We ran DFT (r2SCAN) on Al1 Pd2 Zr3 [P4/mmm] and found that its cell volume per atom is 18.5 Å3/atom.
We ran r²SCAN+rVV10 on La1 Sb3 Sn1 [Pbcm] and found that its cell volume per atom is 29.4 Å3/atom.
When Au4 Bi1 Ge1 La2 [P-3m1] is calculated with DFT (r2SCAN), the cell volume per atom is 24.1 Å3/atom.
We ran DFT (r2SCAN) on Au1 In3 Sc4 [P4/mmm] and found that its cell volume per atom is 21.7 Å3/atom.
When Cu4BiP10 [R3m] is calculated with DFT (r2SCAN), the cell volume per atom is 18.4 Å3/atom.
When Mg14 Ni1 O16 Zn1 [Pmmm] is calculated with r²SCAN+U, the cell volume per atom is 9.3 Å3/atom.
We ran DFT (r2SCAN) on Ta1 Ti1 Zn4 [Pmmm] and found that its cell volume per atom is 15.0 Å3/atom.
When I6 K1 Sn2 [C2/m] is calculated with r²SCAN+rVV10, the cell volume per atom is 44.6 Å3/atom.
When C3 I6 O1 Y7 [Pmma] is calculated with r²SCAN+rVV10, the cell volume per atom is 27.5 Å3/atom.
When V2WRh9 [P4/mmm] is calculated with DFT (r2SCAN), the cell volume per atom is 13.7 Å3/atom.
We ran DFT (r2SCAN) on Al9 Ru2 Sr1 [P6/mmm] and found that its cell volume per atom is 18.9 Å3/atom.
When Ag1 F6 Tl3 [C2/m] is calculated with DFT (r2SCAN), the cell volume per atom is 17.8 Å3/atom.
We ran r²SCAN+rVV10 on F6 In1 Rh1 [C2/m] and found that its cell volume per atom is 12.9 Å3/atom.
When Mn4 Nb1 Ni15 [P4/mmm] is calculated with DFT (r2SCAN), the cell volume per atom is 11.4 Å3/atom.
We ran r²SCAN+rVV10 on Rb2BaCdP2 [Pmc21] and found that its cell volume per atom is 31.0 Å3/atom.
We ran DFT (r2SCAN) on Li3Cr2NpS6 [C2/m] and found that its cell volume per atom is 17.6 Å3/atom.